Calculated properties

Compound & Symmetry & Functional & Remark & Energy of mixing from HfNiSn and HfNiGe in the F-43m structure [meV/atom] \\
\hline
Hf2Ni2SnGe & P-4m2 & LAK & doubtful: it includes the strain energy of another functional's geometry & 31.23 \\